Q: What does r²SCAN+rVV10 give for CsEuHgTe3 in Cmcm?
A: The mean energy of the filled mercury 5d states measured from the Fermi level is -6.72 eV, the 5s-projected electron count per Te site in the occupied bands is 1.8, the mean energy of the filled tellurium 5s states measured from the Fermi level is -10.33 eV, the 5p-projected electron count per Te site in the occupied bands is 4.7 and the mean energy of the filled tellurium 5p states measured from the Fermi level is -1.45 eV.

Task: estimate the r2SCAN meta-GGA result for LuNiP in P6$_{3}$/mmc.
Answer: mean energy of the filled phosphorus 3p states measured from the Fermi level -4.20 eV

Q: What does r2SCAN meta-GGA give for Y$_{4}$AsSe$_{3}$ in Cmmm?
A: The mean energy of the filled selenium 4p states measured from the Fermi level is -5.16 eV.

Task: estimate the r2SCAN meta-GGA result for YHfNi$_{2}$As$_{2}$ in P6$_{3}$/mmc.
Answer: mean energy of the filled arsenic 4s states measured from the Fermi level -11.99 eV, 4p-projected electron count per As site in the occupied bands 3.9 and mean energy of the filled arsenic 4p states measured from the Fermi level -4.06 eV

Task: estimate the r²SCAN+rVV10 result for Y$_{6}$AsP$_{2}$Te$_{3}$ in C2/m.
Answer: mean energy of the filled phosphorus 3p states measured from the Fermi level -3.42 eV, 5s-projected electron count per Te site in the occupied bands 1.6, mean energy of the filled tellurium 5s states measured from the Fermi level -12.38 eV, 5p-projected electron count per Te site in the occupied bands 4.6 and mean energy of the filled tellurium 5p states measured from the Fermi level -3.98 eV

Task: estimate the r²SCAN+U result for Cs$_{3}$Pu$_{4}$Br$_{12}$ in Im$\bar{3}$.
Answer: mean energy of the filled bromine 4p states measured from the Fermi level -4.69 eV

Task: estimate the r²SCAN+U result for K5U2Cl12 in C2/m.
Answer: mean energy of the filled chlorine 3p states measured from the Fermi level -3.52 eV

Task: estimate the r²SCAN+rVV10 result for Ta$_{2}$CSeS in P3m1.
Answer: mean energy of the filled sulfur 3p states measured from the Fermi level -3.76 eV

Q: What does r²SCAN+rVV10 give for Y5PTe5 in C2/m?
A: The mean energy of the filled tellurium 5p states measured from the Fermi level is -3.67 eV.

Q: What does r²SCAN+rVV10 give for PdInTiTe3 in P21/m?
A: The mean energy of the filled titanium 3d states measured from the Fermi level is -1.95 eV, the 5s-projected electron count per Te site in the occupied bands is 1.8, the mean energy of the filled tellurium 5s states measured from the Fermi level is -11.43 eV, the 5p-projected electron count per Te site in the occupied bands is 4.3 and the mean energy of the filled tellurium 5p states measured from the Fermi level is -3.02 eV.

Task: estimate the r2SCAN meta-GGA result for BaPdScS$_{3}$ in Cmcm.
Answer: mean energy of the filled sulfur 3p states measured from the Fermi level -3.10 eV

Task: estimate the r²SCAN+rVV10 result for Cs$_{3}$NaU$_{2}$Te$_{6}$ in C2/m.
Answer: mean energy of the filled tellurium 5s states measured from the Fermi level -10.53 eV, 5p-projected electron count per Te site in the occupied bands 4.7 and mean energy of the filled tellurium 5p states measured from the Fermi level -1.98 eV